Computed values

1. the aqueous cleavage of the Zn-O bond of Zn(OH)(H2O)2-OIn(OH)2(H2O) (a cluster model of an oxide of In, Ga, Zn or Sn, such as IGZO or ITO) by HCl, 3 further explicit waters, etchant at 1 mol/L, its parts already together, a path on which the metal first binds the new group: r2SCAN-D4/SMD//B3LYP-D4 (remark: this method missed its lab check; the change with temperature is unreliable; the metal has fewer neighbors than in many solids, so may react far more easily than its film; the metal may hold too few waters; ωB97M-V's barriers on metals are below measured ones; forms with a further bridge, which can be much lower, were left out) decadic logarithm of the Eyring–Polanyi rate per bond in s⁻¹ at 80 °C with the pre-formed etchant complex at 1 mol dm⁻³ 8.7